Calculated properties

We ran EV93 on a (100) film of CaPd4In2 (about 8 Å thick (on the ordered crystal's own axes), with Ga for the outermost In) and found that its work function φ is 3.78 eV. When Se substituting for Sb (site 2 of 3) in In4Ga3Sb7 (R3) (1 in 14) is calculated with PET-MAD-S 1.6 (machine-learned potential), the substitution energy E_sub is -0.32 eV. We ran r²SCAN on Zn substituting for Ga (site 2 of 2) in GaAlSb2 (R3m) (1 in 8) and found that its calculated largest eigenvalue gap in the neighborhood of the Fermi level is 0.770 eV and its calculated E_LUMO − E_HOMO is 0.000 eV. When Au substituting for Sb (5-fold site) in stibnite Sb2S3 (Pnma) (1 in 16) is calculated with rVV10, the substitution energy E_sub is 1.88 eV. We ran TM on a Cl-for-O substitution in Hf2N2O (I4/mmm) (1 out of 5) and found that its calculated largest eigenvalue gap in the neighborhood of the Fermi level is 1.756 eV and its calculated E_LUMO − E_HOMO is 0.000 eV. We ran rVV10 on a free-standing 2D crystal of ordered InSbSe1.5Te1.5 (C2/m) (1 monolayer) (remark: doubtful: the cells may differ in a second way, such as a distortion that only some of them made, so their differences needn't come from the stated change) and found that its cleavage energy Ecl is 0.43 J/m². When CoPt3CuNi3 (C2) is calculated with EAM (force field), the bulk modulus B0 is 198 GPa. We ran r2SCAN+D3(BJ) on the molybdenum nitride MoN (P3m1) and found that its DOS near EF (about ±0.4 eV) is 0.543 states/eV per atom.